Simulation summary

crystal, symmetry, case, method, result, lab value
Nb2CN, P63/mmc, -, GGA-PBEsol, volume per atom 10.8 Å³/atom, -
Nb₄Fe₇Ge, "P3̄m1, no. 164", -, r²SCAN, heat of formation -0.13 eV atom⁻¹, -
Mn₂GaAl, "P4/mmm, no. 123", -, r²SCAN, heat of formation -0.28 eV atom⁻¹, -
MgSc₂TaS₆, "P1̄, no. 2", -, r²SCAN+rVV10, volume per atom 20.2 Å³/atom, -
NbInSn, "Fdd2, no. 43", -, r²SCAN, net spin moment 0.00 Bohr magnetons per atom, -
NiAl₃O₄(OH)₄, "Pmn2₁, no. 31", -, r²SCAN+U, mass density 3.79 g/cm^3; energy relative to competing phases 22 meV/atom, -
Sr₃Cu₂Tc₃O₁₀, "P1̄, no. 2", -, r²SCAN+U, net spin moment 0.00 Bohr magnetons per atom, -
B, C2/m, no spin, r²SCAN, heat of formation 0.09 eV atom⁻¹, B (amorphous): formation enthalpy 0.9 kcal/mol (298 K)